{"formula": "In₃ScAl₂N₆", "sg": "P31m", "xc": "PET-MAD-S 1.6 (machine-learned potential)", "formation energy per atom [eV/atom]": -0.9}
{"formula": "Li₃Mn₂NiO₆", "sg": "C2/m", "xc": "PBE+U", "formation energy per atom [eV/atom]": -2.0}